DFT results

Task: estimate the r²SCAN result for monoclinic Hf2CoSi2 (C2/m, #12) ((001) in-plane biaxial strain of -1.5%).
Answer: a-axis length 9.601 Å, b lattice parameter 3.786 Å, c-axis lattice parameter 9.346 Å, calculated density 10.46 g cm⁻³, mean distance to the closest neighbouring atom 2.428 Å and shortest bond length from Hf to its first coordination sphere 2.638 Å